Computed values

According to r2SCAN meta-GGA, the (110) Heusler MnRh$_{2}$Sn surface (Fm$\bar{3}$m, no. 225) (6.6 Å thin film) has a DOS within ~0.2 eV of E$_{F}$ of 0.509 states/eV per atom, a spin polarization near E$_{F}$ of -8.59 % and a maximum spin magnetic moment on a single atom of 4.188 μB. According to r2SCAN+D3(BJ), a 2D sheet of ordered In$_{0.25}$Ga$_{0.75}$Se (P2$_{1}$/m, no. 11) (3-layer slab) has a mean nearest-neighbor separation of 2.473 angstrom, a vertical height h between the lowest and highest atoms of 21.32 angstrom and an average spacing between neighboring layers of 8.145 angstrom. At the DFT (PBE) level, a neutral Se-on-Te antisite in Sc2SeTe2 (P-6m2) (35-atom cell, from the pure elements) shows a formation enthalpy of -0.46 eV. According to PBE+D3(BJ), a 2D sheet of W$_{2}$MoS$_{3}$Se$_{3}$ (Cm, no. 8) (1L nanosheet) has a mean nearest-neighbor separation of 2.446 angstrom, a vertical height h between the lowest and highest atoms of 3.440 angstrom, a lattice parameter a of 3.222 angstrom and a cell length b of 16.70 angstrom. According to rev-vdW-DF2, a sheet of Mo2S3Te (Cm) (1 layer) (remark: doubtful) has an ionisation energy of 5.95 eV. According to DFT (PBEsol), a (111) slab of NiSi$_{2}$ (thickness: approx. 12 Å) has a lattice parameter a of 3.810 angstrom, a mean nearest-neighbor separation of 2.311 angstrom and a vertical height h between the lowest and highest atoms of 10.66 angstrom. At the DFT (PBE) level, ordered Ge$_{0.5}$Si$_{0.5}$O$_{2}$ (C222$_{1}$, no. 20) shows a hole eff. mass (directional harmonic avg.) of 2.652 m₀. At the r2SCAN meta-GGA level, a Co-for-Ga substitution (CoGa) in InGaNSb (R3m, no. 160) (1/7 substitution) (remark: doubtful) shows a DOS within ~0.4 eV of E$_{F}$ of 0.179 states/eV per atom. According to DFT (PBEsol), Zr substituting for Hf (next to 1 C and 5 N) in Hf4CN3 (C2/m) (6.25% Zr) has a DOS within ~0.4 eV of E$_{F}$ of 0.262 states/eV per atom. As measured, bulk GaAs (cubic, F-43m) has a band gap of 1.4 eV (298 K). According to HSE06@PBE, the (10$\bar{1}$0) 2H-GaAs surface (6.9 Å thin film) has a calculated energy gap of 1.77 eV. At the DFT-LDA level, a Te-for-S substitution (TeS) in ZrS (P4/nmm, no. 129) (1/16 substitution) shows a lattice parameter a of 3.585 angstrom, a c-axis length of 5.437 angstrom, a mean distance between the dopant and its 6 nearest neighbours of 2.821 angstrom and a relative variation of the volume per atom of 2.536 %. According to RPBE+D3, a neutral As monovacancy (VAs) (next to 1 Al and 3 Ga) in Ga$_{2}$AlAs$_{3}$ (P3m1, no. 156) (24-atom supercell, referenced to the pure elements) (remark: doubtful: it includes the strain energy of another functional's geometry) has a formation enthalpy of 3.21 eV.